Calculated properties

Calculations on As on B's site next to Si on B's site in cubic BAs (space group F-43m) (charge -1) with DFT (r2SCAN) (remark: such values missed their lab check; one k-point can split like atoms by about 0.3 eV) yield an As 3d initial-state CLS (binding-energy scale, perfect-crystal reference) of one atom at a distance of 1.3 Å from the defect centre of -0.91 eV, an As 3d initial-state CLS (binding-energy scale, perfect-crystal reference) of one atom at a distance of 2.0 Å from the defect centre of -1.16 eV, a mean initial-state As 3d binding energy shift of 2 atoms at 2.7 Å from the defect centre, relative to the pristine crystal of -0.23 eV, an initial-state As 3d core-level binding-energy shift relative to the perfect crystal (single atom 3.0 Å from the defect center, lower value of the 2 inequivalent sites at that distance) of -0.34 eV, an As 3d BE shift vs. defect-free bulk in the initial-state approximation (single atom 3.0 Å from the defect centre, higher-valued of 2 environments at this distance) of -0.24 eV and an As 3d initial-state CLS (binding-energy scale, perfect-crystal reference) of one atom at a distance of 3.5 Å from the defect centre of -0.62 eV.